PBEsol ΔSCF on r2SCAN+rVV10 geometries run on p(2×2)-O/Ir(111) (0.25 ML, fcc hollow), surface Ir atom (bonded to 9 Ir, and to Cl of the adsorbate; 1.2 Å below the adsorbate-free surface's top heavy atom; one of 2 alike) beside intact adsorbed HfCl4, surface coverage 0.98 nm⁻² (remark: its lab check passed, but had no case like this) finished: Fermi-referenced Ir 4f7/2 XPS binding energy calibrated to a single measured peak = 60.48 eV, ΔE_B(Ir 4f7/2) relative to the substrate line = -0.33 eV